Formula; Symmetry; Method; Theoretical band gap [eV]
BaIr2Cu; Cm; hybrid DFT (HSE06); 0.00